{"formula": "reaction HOCl + SiH(GeH3)3 → HCl + SiH(GeH3)2(OGeH3) in aqueous solution", "case": "in pure water, 1 M undissociated molecules, continuum solvation only", "xc": "ωB97M-V/C-PCM//B3LYP-D4", "remark": "checked against only a few measurements", "free-energy change ΔG from reactants to products at 25 °C [kJ mol⁻¹]": -323.5}
{"formula": "F/H-terminated AlN(10-10) (one F per surface Al, one H per surface N)", "case": "etch step *NH + HI(g) → I (on 1 Al) + *NH-H (HI splitting its H-I bond), supercell cross-section 0.93 nm²", "xc": "r2SCAN+rVV10", "change in outward dipole moment per cell from the initial surface to the adsorbed products [e Å]": -0.08}
{"formula": "SiH4* → SiH3* + H* step on rhodium(111) carrying 2.5 preadsorbed N,N'-dimethylacetamidinate (Me-amd) ligands per nm²", "case": "1.57 nm² cell, Me-amd: N,N'-dimethylacetamidinate", "xc": "harmonic transition-state theory on rev-vdW-DF2", "remark": "this method missed its lab check on clean surfaces' barriers; it may split as it lands; the path may rise further; only an estimate, as no saddle converged", "log10 of the forward rate coefficient in s⁻¹ at 200 °C": 10.4, "log10 of the forward rate coefficient in s⁻¹ at 300 °C": 10.6, "log10 of the forward rate coefficient in s⁻¹ at 400 °C": 10.7}
{"formula": "Pca2₁ Hf0.5Zr0.5O2 with Ba on 6.25% and Ta on 12.5% of the cation sites", "case": "0 GPa, one Hf13Zr13Ta4Ba2O64 quasirandom supercell, spatially uniform +P to −P switching, cross-plane oxygen motion through Pbcm", "xc": "r2SCAN+rVV10", "remark": "this method missed its lab check; real films switch at far lower fields", "intrinsic coercive field from max. dE/dP along the path, forward switching [MV/cm]": 13.2, "intrinsic switching field from the maximum slope of the energy path, backward [MV/cm]": 15.5}